Computed values

## aqueous conversion of [RuO(SO4)(H2O)4] (octahedral, triplet, ligand bound by 1 sulfuryl O) to [Ru(SO4)(OH)2(H2O)3] (octahedral, singlet, ligand bound by 1 sulfuryl O), balanced by liquid water; ligand, in any protonation state: sulfate
r²SCAN-D4/SMD//B3LYP-D4 with no outer waters results
remark: not checked against measurements
standard Gibbs energy change at 25 °C: 17.7 kJ/mol

## a single N adatom on bare GaAs(110)
rev-vdW-DF2 results
remark: not checked against measurements; the adatom is metastable, as it's lower once it enters or rearranges the surface
adsorption energy from the free atom (negative if bound): -3.014 eV